First-principles data

We ran DFT-PBEsol on Li2AuSn (space group F-43m) and found that its theoretical E_gap is 0.0 eV. We ran HSE06 with spin-orbit coupling on Pd₂Se₂S (space group No. 36) and found that its theoretical E_gap is 0.9 eV. When CsKHfCl₆ (cesium potassium hafnium chloride) (space group No. 215) is calculated with DFT-r2SCAN, the theoretical E_gap is 4.6 eV. We ran GW (G0W0@r²SCAN) on SrGa2O4 (space group P21) (start: r²SCAN) and found that its theoretical E_gap is 5.7 eV. Experimentally, SrGa2O4 (phase not stated) has an optical gap of 4.7 eV (optical absorption). We ran G0W0 with spin-orbit coupling on KI (space group Fm-3m) and found that its theoretical E_gap is 6.3 eV. As measured, it has a band gap of 6.0 eV (rocksalt). When Ra2TiO4 (space group Cmcm) is calculated with DD-r²SCANH with spin-orbit coupling, the theoretical E_gap is 4.6 eV. When LiCa₄(BO₃)₃ (space group No. 9) is calculated with DFT-HSE06, the theoretical E_gap is 6.0 eV. When BaSn4 (space group P6/mmm) is calculated with DFT-r2SCAN, the theoretical E_gap is 0.0 eV. We ran DFT-HSE06 on zinc(II) fluoride (ZnF₂) (space group No. 141) and found that its theoretical E_gap is 6.2 eV. Experiment gives ZnF2 (P42/mnm) a band gap of 7.0 eV. When Ag2PdI6 (space group C2/m) is calculated with r²SCAN+rVV10, the theoretical E_gap is 0.5 eV. When YTi₂O₅F (space group No. 26) is calculated with DFT-HSE06, the theoretical E_gap is 4.6 eV. We ran DFT-HSE06 on B2 muriate of potash (space group No. 221) and found that its theoretical E_gap is 6.5 eV. In experiments on KCl (NaCl type, Fm-3m), the band gap is 8.5 eV. We ran DFT-r2SCAN on Li₇NBr₄ (space group No. 44) and found that its theoretical E_gap is 2.9 eV. We ran r²SCAN+rVV10 on Zr₂CSb₂ (space group No. 164) and found that its theoretical E_gap is 0.0 eV. We ran DFT-HSE06 on RbLi₂LaF₆ (rubidium lithium lanthanum fluoride) (space group No. 123) and found that its theoretical E_gap is 7.9 eV. We ran DFT-HSE06 on BaSbClF₆ (space group No. 160) and found that its theoretical E_gap is 4.3 eV.